Computed values

At the r²SCAN+rVV10 level, the Al(111)/w-Al0.67Sc0.33N(0001)/Al(111) capacitor in short circuit (8 cation planes thick, ordered alloy with zigzag chains of the rarer cation, fcc Al strained to fit the film, abrupt single-domain model, with 1/3 F added for each outermost cation at its top interface, polarized away from the top interface, at the interface that the polarization points away from) (remark: not checked against measurements; an electrode reconstructed) shows an areal number density of film F to electrode Al contacts of 7.2 per nm², a smallest interatomic separation between film-side F and electrode-side Al of 1.82 Å, an interatomic distance averaged over F(film)···Al(electrode) contacts of 1.84 Å, an areal number density of film N to electrode Al contacts of 7.2 per nm², a smallest interatomic separation between film-side N and electrode-side Al of 1.83 Å and an interatomic distance averaged over N(film)···Al(electrode) contacts of 1.84 Å.